According to r2SCAN meta-GGA, Al$_{3}$Pt$_{2}$Si [Pmma, #51] has a V/N of 17 Å³ per atom.
At the HSE06 fit to orders level, NbWO4 [P2/c] (transition: Néel) shows a MFA antiferromagnetic ordering temperature T_N by total-energy mapping with the HSE06 hybrid functional of 1113 K, a Weiss temperature θ from exchange constants fitted to HSE06 spin-configuration energies of -1139 K, a width of the magnon spectrum from mapping HSE06 energies of magnetic orders onto a spin model of 194 meV and a spin-wave velocity (HSE06, total-energy mapping) of 74.7 km s⁻¹.
According to r2SCAN+rVV10, MgSb$_{5}$ [P$\bar{3}$m1, #164] has a formation enthalpy of -0.1 eV/atom.
According to r2SCAN meta-GGA, GaIr$_{7}$Fe$_{6}$ [R$\bar{3}$, #148] has a modulus of rigidity of 99 GPa and a Young's modulus of 263 GPa.
At the r2SCAN+rVV10 level, the (101) surface of In8P6S3 [Imm2] (remark: may be polar) shows a surface energy σ of 0.7 J m⁻².
According to r2SCAN meta-GGA, AlCuMn$_{2}$ [C2/m, #12] has a calculated density of 6.13 g/cm3, an E$_{hull}$ (compound itself excluded from the hull) of 58 meV atom⁻¹, a cohesive energy of 3.65 eV/atom and an electronic density of states at the Fermi level N(E$_{F}$) of 0.40 per eV per atom.
According to r2SCAN meta-GGA, Be$_{3}$Ni$_{2}$Co [P6$_{3}$/mmc, #194] has a calculated density of 6.28 g/cm3, a cohesive energy of 4.43 eV/atom and an electronic density of states at the Fermi level N(E$_{F}$) of 0.40 per eV per atom.
At the r2SCAN meta-GGA level, CuAgCaCl$_{4}$ [Pm, #6] shows a formation enthalpy of -1.5 eV/atom.
At the HSE06 hybrid DFT level, RuAg$_{2}$CO$_{2}$F$_{6}$ [P$\bar{1}$, #2] shows a computed VBM–CBM gap of 2.3 eV.
According to r2SCAN+U+rVV10, SnHfCo$_{2}$O$_{6}$ [P2$_{1}$/c, #14] has a V/N of 11 Å³ per atom.
At the PBEsol+DMFT at 600 K with a fixed double counting, paramagnetic level, ZnFe$_{4}$Mn$_{3}$Ta$_{3}$Hf [P3m1, #156] (double counting: fixed, bands: pbesol, kelvin: 600) shows a DMFT-calculated electronic gap of the paramagnet of 0.0 eV, a m*/m$_{band}$ (DMFT) of 1.92, a linear specific-heat coefficient γ (DMFT, per f.u.) of 87.1 mJ/(mol K²), a largest PM-state long-lived site magnetic moment along one axis calculated with DMFT of 0.86 μB and a max. local √⟨m_z²⟩ (DMFT) of 2.20 μB.
According to r2SCAN meta-GGA, LuIrO4 [C2/m] has a formation enthalpy of -2.1 eV/atom.
According to HSE06 hybrid DFT, Mn$_{2}$O$_{5}$S [I4$_{1}$/amd, #141] has a mean altermagnetic spin-splitting energy calculated with the HSE06 hybrid functional of 0.067 eV.
According to r2SCAN+rVV10, TaVSbTe6 [P-1] has a formation enthalpy of -0.3 eV/atom.
At the a learned potential, on a structure that the potential relaxed and DFT didn't level, VCuO$_{3}$ [R3c, #161] shows a V$_{MLIP}$ (MLIP-relaxed geometry, not DFT-relaxed) of 9.85 Å³ per atom, a MLIP formation energy (MLIP-relaxed structure, no DFT relaxation) of -1.761 eV/atom and a MLIP energy above competing phases (MLIP-relaxed structure, no DFT relaxation) of 57 meV atom⁻¹.
At the r2SCAN meta-GGA level, NiFeGe [Cmcm, #63] shows a modulus of rigidity of 48 GPa and a Young's modulus of 131 GPa.
At the r2SCAN meta-GGA level, SnSr$_{3}$ [P6$_{3}$/m, #176] shows a V/N of 40 Å³ per atom.
At the r2SCAN+rVV10 level, Zn2S3 [I212121] shows a calculated density of 3.62 g/cm3, an E$_{hull}$ (compound itself excluded from the hull) of 248 meV atom⁻¹ and a cohesive energy of 3.05 eV/atom.
According to r2SCAN meta-GGA, Ba$_{2}$LuO$_{5}$ [Cm, #8] has a formation enthalpy of -2.6 eV/atom.
At the r2SCAN meta-GGA level, Pt$_{3}$CaP$_{2}$F$_{2}$ [C2/m, #12] shows a V/N of 17 Å³ per atom.
At the r2SCAN+rVV10 level, Al$_{2}$Co$_{2}$S$_{5}$ [P3m1, #156] shows a magnetic moment per atom of 0.0 μ_B/atom.
According to r2SCAN+rVV10, Ti$_{2}$BiO$_{6}$ [C2/c, #15] has a calculated density of 6.34 g/cm3, an E$_{hull}$ (compound itself excluded from the hull) of 42 meV atom⁻¹ and a cohesive energy of 5.89 eV/atom.
At the r2SCAN+U level, In$_{2}$MnZnCu$_{2}$O$_{6}$ [Pc, #7] shows a magnetic moment per atom of 0.0 μ_B/atom.
At the r2SCAN meta-GGA level, Co$_{14}$LaB$_{2}$ [I4/mmm, #139] shows a computed VBM–CBM gap of 0.0 eV.